Calculated properties

unimolecular decomposition of HfF<sub>4</sub>(CO)(g) to HfF<sub>3</sub>(CO)(g) and F(g); CCSD(T)//ωB97X-D3(BJ) (remark: not checked against measurements); bond dissociation energy at 0 K: 6.76 eV
Ti-substituted ZnO (P63mc, Zn-site dopant fraction 6.25%, dopant concentration 2.6×10²¹ cm⁻³), neutral-dopant supercell, cell held at the pristine r2SCAN lattice, mirror-only site symmetry, spin-orbit coupling omitted; HSE06 on r2SCAN geometries (remark: this method missed its lab check; another form is close in energy, and other methods may prefer it); calculated change in the band gap (undoped host with as many electrons in jellium): -0.273 eV; rise of the absorption edge (undoped host with as many electrons in jellium): 1.819 eV; optical effective mass (undoped host with as many electrons in jellium): 0.531 m_e; unscreened plasma energy (undoped host with as many electrons in jellium): 2.62 eV
encounter complex for gas-phase conversion of SnHCl and BH<sub>3</sub> into SnH<sub>2</sub> and BH<sub>2</sub>Cl by ligand exchange, S = 0; ωB97X-D3(BJ); Sn-Cl distance (bond that the reaction breaks): 2.36 Å; Sn-Cl Mayer bond order (bond that the reaction breaks): 0.99; B-H distance (bond that the reaction breaks): 1.28 Å; B-H Mayer bond order (bond that the reaction breaks): 0.63; Sn-H distance (bond that the reaction forms): 2.03 Å; Sn-H Mayer bond order (bond that the reaction forms): 0.32
ClF<sub>3</sub>/Ni(111), clean surface, coverage 1.20 per nm², reacted: split into Cl (on Ni) and 3 × F (on Ni), 3 Cl-F bonds opened; r2SCAN+rVV10; nonlocal dispersion term of the adsorption energy: -0.37 eV
gas-phase proton-transfer reaction TiH<sub>3</sub>F + H<sub>2</sub> → TiH<sub>4</sub> + HF; PW6B95-D3(BJ)//ωB97X-D3(BJ) (remark: the same calculation in ωB97M-V missed its lab check on transition metals' reaction enthalpies); reaction enthalpy at 298 K: 235.6 kJ/mol
amorphous gallium-zinc oxide (1:5 Ga:Zn), Zn atom (bonded to 4 O; 2.57 Å from the defect) at interstitial H (charge +1; as a hydroxyl; nearest metals Zn at 2.3 Å, Zn at 2.5 Å, Zn at 2.5 Å, Zn at 2.6 Å and Zn at 2.7 Å); r²SCAN (remark: not checked against measurements; a learned potential made the glass; without the cell's charged background, about 0.2 eV higher per unit of positive charge; with the core hole its sign may differ); initial-state Zn 1s binding-energy shift (relative to its element's mean in the defect-free film): 0.01 eV; initial-state Zn 1s binding-energy shift (relative to the same atom without the defect): 0.29 eV
Si<sub>3</sub>N<sub>4</sub>/Al<sub>0.25</sub>Ga<sub>0.75</sub>N structure with polar interfaces, N atom (bonded to 2 Al at 1.84 to 1.96 Å and 2 Ga at 1.90 to 1.91 Å; 4.6 Å from the defect's centre; 1.3 Å into the Al0.25Ga0.75N from the interface at the N face (000-1) of Al0.25Ga0.75N) at an N vacancy (charge +2; spin moment 1 μB; 5.8 Å into the Al0.25Ga0.75N from the interface at the N face (000-1) of Al0.25Ga0.75N) in a stack; PBEsol ΔSCF on HSE06 geometries (remark: atoms' shifts narrowly missed their lab check; one small model of the interface; the mean of any spin-split line); core-level N 1s binding-energy shift (relative to the same atom without the defect): 1.43 eV
hydrogenated amorphous silicon-carbon alloy (a-SiC:H) with 42 at.% H (model composition Si<sub>40</sub>C<sub>44</sub>H<sub>60</sub>), reaction Si-C + H2S → Si-SH + H-C of one molecule with one Si-C bond, attack at Si in 4-fold C coordination, breaking a typical 1.88 Å bond to C, which has 2 H and 2 Si nearest neighbors and bond angles of 107°, 108° and 111° with that bond; PBE0-D3(BJ) on r2SCAN+rVV10 geometries (remark: the glass is a bond-switching model); calculated gap of the cell at Γ (before the molecule comes): 4.32 eV; calculated gap of the cell at Γ (with the molecule beside it, before it reacts): 4.32 eV; calculated gap of the cell at Γ (at the transition state): 3.37 eV; calculated gap of the cell at Γ (in the product): 4.37 eV
TiTaN<sub>2</sub> in I4<sub>1</sub>/amd, vanadium interstitial defect, ordered alloy; PBEsol on r2SCAN geometries (remark: not checked against measurements); solution energy (against bulk V): 6.72 eV
hexagonal lanthanum(III) oxide, silicon on the lanthanum site complexed with a hydrogen interstitial defect (Si<sub>La</sub>–H<sub>i</sub>), charge -2, atom: Si with 3 O at 1.71 to 1.81 Å and 1 La at 3.22 Å, part of the defect; PBEsol ΔSCF on r2SCAN geometries (remark: such values missed their lab check; the frozen core may make Si's shifts 10 to 20% too large); core-level Si 2p binding-energy shift (relative to Si on La's site at charge +1): -1.52 eV
interstitial Ti atom in fluorinated silicate glass (SiOF) containing 7% F, ε<sub>F</sub> = E<sub>g</sub>/2, referenced to the VBM; r²SCAN (remark: not checked against measurements; the glass is a bond-switching model); most stable charge state: 1 e
Ta migration along the hcp Ru (11-23)[1-100] symmetric tilt GB; RPBE (remark: the same calculation in r2SCAN missed its lab check); migration barrier of the pair of substitutional Ta and a vacancy on Ru sites (along [1-100]): 1.63 eV; migration barrier of the pair of substitutional Ta and a vacancy on Ru sites (along [11-2-2]): 1.63 eV
Pca2₁ Hf<sub>0.5</sub>Zr<sub>0.5</sub>O<sub>2</sub> with 6.25% Ca on cation sites, compensated by vacancies on 3.12% of O sites, (111) film with ε<sub>xx</sub> = ε<sub>yy</sub> = -2% in the film plane, one Hf<sub>15</sub>Zr<sub>15</sub>Ca<sub>2</sub>O<sub>62</sub> SQS supercell, homogeneous reversal via space group Pbcm, O atoms traversing the cation planes; r2SCAN+rVV10; volume per cation site (at the transition state): 32.73 Å³; calculated band gap (at the transition state): 3.94 eV
hydroxylated wurtzite ZnO(0001), with 5.6 bridging OH per nm², surface Zn atom (bonded to 3 O, and to O of the adsorbate; 1.4 Å below the adsorbate-free surface's top heavy atom) beside the adsorbed product of the step O-GaMe2* + H2O → O-GaMe(OH)* + CH4 (earlier: GaMe3 binds at O-H and loses Me as CH4), coverage 0.92 per nm²; HSE06 ΔSCF on r2SCAN+rVV10 geometries (remark: its lab check passed, but had no case like this; the slab has an unscreened polarization field; the slab's own field lowers the top's lines by roughly 0.2 eV against the substrate's; its calibration, in a metal, may not carry over; the product may have lower forms); core-level Zn 2p3/2 binding energy (from the vacuum level of the adsorbate-free surface, calibrated to one measured line): 1024.05 eV
reaction CoCp(CO)2* → Co(CO)2* + (Cp)* on Co(0001); optB88-vdW//rev-vdW-DF2 (remark: this method puts whole depositions too far uphill); reaction energy (each species adsorbed separately): -0.01 eV
gaseous CoCp(CO)(N2), name: carbonyl(cyclopentadienyl)(dinitrogen)cobalt; PBE0-D3(BJ)//ωB97X-D3(BJ) (remark: not checked against measurements; another form is lower in this method); anion vertical detachment energy (the anion is in loosely held pieces): 1.30 eV